| Compound | Space group | Functional | Result | measured |
|---|---|---|---|---|
| PbFCl-type BrCaF | P4/nmm, #129 | DFT-PBE | calculated density 3.34 g/cc; decomposition energy (negative if stable) 1 meV/atom; cohesive energy of the solid 4.48 eV per atom | - |
| B3Np | R-3m, #166 | DFT-PBE | calculated density 9.66 g/cc; decomposition energy (negative if stable) 319 meV/atom; cohesive energy of the solid 6.09 eV per atom; total density of states (TDOS) at E_F 0.98 per eV per atom | - |
| BrScTe | Pmmn, #59 | r2SCAN+D4 | calculated density 4.56 g/cc | - |
| (C2H8N)2(Br2)Br2 | Pbam, #55 | revPBE+D3 | calculated density 2.00 g/cc | - |
| zeta-phase C3Ta4 | - | DFT-r2SCAN | calculated density 14.68 g/cc; cohesive energy of the solid 8.53 eV per atom; total density of states (TDOS) at E_F 0.20 per eV per atom | - |
| Br6K2Mn | I4/m, #87 | DFT-r2SCAN | calculated density 3.73 g/cc; decomposition energy (negative if stable) -29 meV/atom; cohesive energy of the solid 2.79 eV per atom | - |
| LiTeOF5 | C2/m | r2SCAN+D4 | calculated density 4.19 g/cc; decomposition energy (negative if stable) 36 meV/atom | - |
| AgF4MoO2 | P2/m, #10 | r2SCAN+U | calculated density 3.89 g/cc; decomposition energy (negative if stable) 94 meV/atom | - |
| Au3LaSi | I4mm, #107 | DFT-r2SCAN | calculated density 11.99 g/cc; cohesive energy of the solid 4.45 eV per atom; total density of states (TDOS) at E_F 0.482 per eV per atom | - |
| NbO7Tm3 | Amm2, #38 | DFT-PBE | calculated density 8.23 g/cc; decomposition energy (negative if stable) 53 meV/atom | - |
| AcLiO4Zr | P4/nmm, #129 | DFT-r2SCAN | calculated density 6.43 g/cc; decomposition energy (negative if stable) 34 meV/atom; cohesive energy of the solid 6.53 eV per atom | - |
| AlLi3Mo2O6 | P1, #1 | r2SCAN+U | calculated density 4.88 g/cc | - |
| CsAlI4 | I-42m | r2SCAN+rVV10 | calculated density 3.70 g/cc; decomposition energy (negative if stable) 32 meV/atom; cohesive energy of the solid 2.87 eV per atom | - |
| GeMnV | Pmmn, #59 | DFT-r2SCAN | calculated density 7.00 g/cc; cohesive energy of the solid 4.18 eV per atom; total density of states (TDOS) at E_F 0.558 per eV per atom | - |
| CsFeS2 | I-4m2, #119 | DFT-PBE | calculated density 4.07 g/cc; decomposition energy (negative if stable) 182 meV/atom; cohesive energy of the solid 3.66 eV per atom | CsFeS2 (Immm): density 3.64 g/cm³ (X-ray density, X-ray diffraction) |
| DyAuSi | P63mc | DFT-r2SCAN | calculated density 10.50 g/cc; decomposition energy (negative if stable) -19 meV/atom; total density of states (TDOS) at E_F 0.40 per eV per atom | - |